Computed values

[r2SCAN meta-GGA] Ca2Mg4AsN3 [No. 1], Na(Ca) (5-fold site), 1-in-6 replacement (remark: doubtful): net spin magnetisation per cell = 0.333 Bohr magnetons, largest local magnetic moment (spin contribution) = 0.063 Bohr magnetons
[GGA-PBE] NiCuAl(010) slab [No. 8], 6.8-Å-thick slab: mean nearest-neighbour (NN) spacing = 2.445 Å, distance between the top and bottom atomic planes of the slab = 5.668 Å, shortest interatomic distance = 2.365 Å
[rev-vdW-DF2] Ti3Co3Ge2Si [No. 143], V(Ge)^0 (next to 3 Co and 6 Ti), 27-atom supercell, referenced to the pure elements (remark: doubtful: it includes the strain energy of another functional's geometry): formation energy = 2.51 eV
[GGA-PBE] TiNbSi4(010) slab [No. 38], 3.5-Å-thick slab: vacuum work function = 4.75 eV
[GGA-PBEsol] diamond-cubic germanium(001) slab, 5.8 Å layer with hydrogen surface passivation: surface formation energy with respect to the bulk and H2 molecules = 0.597 J/m2
[r2SCAN meta-GGA] fluorite-type nickel disilicide(111) slab, 9.3-Å-thick slab: vacuum work function = 4.58 eV [experiment: NiSi2 (Fm-3m): work function = 5.03 eV]
[HSE06@PBE] ordered Ge0.5Si0.5O2(010) slab [No. 14], 4.4-Å-thick slab: IP = 10.03 eV
[PBE+D3(BJ)] niobium disulphide [No. 186], sheet, 3L: mean nearest-neighbour (NN) spacing = 2.468 Å, distance between the outermost atomic planes = 14.84 Å, average spacing between adjacent layers = 5.865 Å